DFT results

initially bare Mo(211), after adsorbing 4.1 N per nm², 0.97 nm² cell; r2SCAN+rVV10 (remark: a rebuilt layer, which a real surface needn't reach; r2SCAN+rVV10's magnetism here may be an artefact); N_broken (back bonds, per cell) 4